Computed values

Formula; Case; Method; Remark; Result
(La, Sb) co-doped rutile TiO2 with 1 La and 1 Sb on Ti sites in 8 formula units; lowest-energy configuration found, zero stress, space group C2; r2SCAN+rVV10; "not checked against measurements; the rutile cell is partly reconstructed; functionals give different forms of the rutile cell"; "effective number of neighbours coordinating antimony 6; max. Sb displacement from ideal site 0.06 Å; avg. bond distance for La 2.344 Å; length of the shortest bond to any lanthanum atom 2.285 Å; effective number of neighbours coordinating lanthanum 5.8; max. La displacement from ideal site 0.44 Å"
charge-compensated Sb-doped tetragonal Hf0.5Zr0.5O2 (P42/nmc) with Sb on 18.8% of cation sites and vacancies on 4.69% of O sites; fully relaxed, single Hf13Zr13Sb6O61 SQS; r2SCAN+rVV10; the tetragonal cell is distorted, and is tetragonal only on average; "effective number of nearest neighbors of Sb 4.3; mean bond length of antimony atoms 2.121 Å; effective number of nearest neighbors of Hf 6.5; mean bond length of hafnium atoms 2.128 Å; effective number of nearest neighbors of Zr 6.5; mean bond length of zirconium atoms 2.145 Å"
monoclinic P21/c HfO2 with 18.8% cation-site Sb doping and 4.69% of O sites vacant for charge compensation; fully relaxed, single Hf26Sb6O61 SQS; r2SCAN+rVV10; -; "effective number of nearest neighbors of Sb 4.0; mean bond length of antimony atoms 2.089 Å; effective number of nearest neighbors of Hf 6.5; mean bond length of hafnium atoms 2.120 Å; effective number of nearest neighbors of O 3.2; mean bond length of oxygen atoms 2.119 Å"
Mg/Sb co-substituted anatase TiO2 with 1 Mg and 2 Sb on the Ti sublattice per 8 f.u.; lowest-energy configuration found, zero stress, space group P2; r2SCAN+rVV10; not checked against measurements; "effective number of neighbours coordinating antimony 6; max. Sb displacement from ideal site 0.01 Å; avg. bond distance for Mg 2.059 Å; length of the shortest bond to any magnesium atom 2.032 Å; effective number of neighbours coordinating magnesium 5.9; max. Mg displacement from ideal site 0.00 Å"
antipolar orthorhombic (Pbca) Hf0.5Zr0.5O2 with Sb on 12.5% of the cation sites and compensating vacancies on 3.12% of the O sites; stress-free, one quasi-random Hf14Zr14Sb4O62 cell; r2SCAN+rVV10; -; "effective number of nearest neighbors of Sb 4.8; mean bond length of antimony atoms 2.160 Å; effective number of nearest neighbors of Hf 6.6; mean bond length of hafnium atoms 2.128 Å; effective number of nearest neighbors of Zr 6.7; mean bond length of zirconium atoms 2.146 Å"